Calculated properties

[Zr(OH)(H2O)6]³⁺(aq) (singlet complex with a pentagonal-bipyramidal structure) was studied in B3LYP-D4/C-PCM with no outer waters, where its bond length from Zr to hydroxide equals 1.885 Å, its shortest bond length from Zr to water equals 2.243 Å and its longest bond length from Zr to water equals 2.271 Å.

the [Zr(OH)3(H2O)3]⁺ cation in water (dist. oct., spin mult. 1) was studied in B3LYP-D4/C-PCM with no outer waters, where its bond length from Zr to hydroxide equals 1.984 Å and its bond length from Zr to water equals 2.315 Å.